Formula; System; Theory; Remark; Thermochemical onset at 0 K [eV]
gas-phase ion-pair formation e⁻ + tBuNHNH2 → (CH3)3CNNH2⁺ + H⁻ + e⁻; parent molecule: tert-butylhydrazine; PBE0-D3(BJ)//ωB97X-D3(BJ); not checked against measurements; 9.22
gas-phase DEA reaction CoCl2 + e⁻ → CoCl + Cl⁻; -; B2GP-PLYP-D3(BJ)//ωB97X-D3(BJ); "not checked against measurements; spin-contaminated; an electronic state is unsure"; 1.09
MoOS⁻ formation by electron attachment to gas-phase MoO2S with loss of a neutral oxygen atom; -; B2GP-PLYP-D3(BJ)//ωB97X-D3(BJ); not checked against measurements; 3.95
gas-phase dissociative electron attachment e⁻ + MgEt(NH2) → Mg(NH2) + C2H5⁻; -; PBE0-D3(BJ)//ωB97X-D3(BJ); not checked against measurements; 2.64
gas-phase dissociative electron attachment e⁻ + NiCl2(OMe2) → NiCl(OMe2)⁻ (as loosely held pieces) + Cl; -; PBE0-D3(BJ)//ωB97X-D3(BJ); "not checked against measurements; a ground state's spin is unsure"; 3.07
the gas-phase dissociative ionization e⁻ + Al(nBu)Cl2 → AlCl2 + nBu⁺ (rearranged) + 2 e⁻; -; ωB97M-V//ωB97X-D3(BJ); not checked against measurements; 10.48
the gas-phase dissociative ionization e⁻ + CClI2 → CClI + I⁺ + 2 e⁻; -; ωB97M-V//ωB97X-D3(BJ); not checked against measurements; 12.03
dissociative ionization of gaseous In(NH3) to In + NH3⁺ + 2 e⁻ by electron impact; -; PBE0-D3(BJ)//ωB97X-D3(BJ); not checked against measurements; 10.32
the gas-phase dissociative electron attachment e⁻ + ZnEt(NHMe) → ZnEt + NHMe⁻; -; B2GP-PLYP-D3(BJ)//ωB97X-D3(BJ); not checked against measurements; 2.81
EI fragmentation B(SiH3)3 + e⁻ → [SiH3]⁺ + B(SiH3)2 + 2e⁻ (gas phase); -; B2GP-PLYP-D3(BJ)//ωB97X-D3(BJ); not checked against measurements; 11.46
gas-phase reaction e + InFI → InF + I⁺ + 2e; -; B2GP-PLYP-D3(BJ)//ωB97X-D3(BJ); not checked against measurements; 11.01
the gas-phase dissociative electron attachment e⁻ + WHCl5 → WHCl4⁻ + Cl; -; B2GP-PLYP-D3(BJ)//ωB97X-D3(BJ); not checked against measurements; -0.67
e + SiHBr → Br + SiH+ + 2e (dissociative ionization, gas phase); -; ωB97M-V//ωB97X-D3(BJ); not checked against measurements; 11.48
gas-phase DEA reaction MoF2(OH) + e⁻ → MoF(OH) + F⁻; -; ωB97M-V//ωB97X-D3(BJ); not checked against measurements; 2.18
Zn(OH)⁻ formation by electron attachment to gas-phase ZnCl(OH) with loss of a neutral chlorine atom; -; B2GP-PLYP-D3(BJ)//ωB97X-D3(BJ); not checked against measurements; 2.90
the gas-phase dissociative electron attachment e⁻ + SiCl2(C2H4) → SiCl(C2H4)⁻ + Cl; -; CCSD(T)//ωB97X-D3(BJ); not checked against measurements; 2.25
the gas-phase ion-pair formation e⁻ + TaCl(OH) → Ta(OH)⁺ + Cl⁻ + e⁻; -; r2SCAN-D4//ωB97X-D3(BJ); "not checked against measurements; a ground state's spin is unsure"; 8.53
gas-phase DEA reaction NSi2H6 + e⁻ → SiH3NSiH2 + H⁻; parent molecule: disilylaminyl radical; ωB97M-V//ωB97X-D3(BJ); not checked against measurements; 0.95
gas-phase dissociative ionization e⁻ + AlMe3(AsH3) → AlMe2(AsH3)⁺ + CH3 + 2 e⁻; -; r2SCAN-D4//ωB97X-D3(BJ); not checked against measurements; 8.65
dissociative ionization channel e⁻ + CH2(SiH3)2 → CH2SiH3⁺ + SiH3 + 2e⁻ (gas phase, rearranged cation); parent molecule: 1,3-disilapropane; r2SCAN-D4//ωB97X-D3(BJ); not checked against measurements; 10.56
gas-phase dissociative electron attachment e⁻ + Si(nPr)(OMe)3 → Si(nPr)(OMe)2 + OCH3⁻; -; B2GP-PLYP-D3(BJ)//ωB97X-D3(BJ); not checked against measurements; 3.73
gas-phase dissociative ionization e⁻ + Et2S2 → CH3CH2SS⁺ + C2H5 + 2 e⁻; parent molecule: diethyl disulfide; ωB97M-V//ωB97X-D3(BJ); not checked against measurements; 10.89
RuOCl2⁻ formation by electron attachment to gas-phase RuO2Cl2 with loss of a neutral oxygen atom; -; CCSD(T)//ωB97X-D3(BJ); "not checked against measurements; a large triples correction"; 0.94
gas-phase dissociative electron attachment e⁻ + tBu-dad → (CH3)3CNCHCHNC(CH2)(CH3)2⁻ (rearranged) + H; parent molecule: 1,4-di-tert-butyl-1,4-diazabutadiene; ωB97M-V//ωB97X-D3(BJ); not checked against measurements; 2.48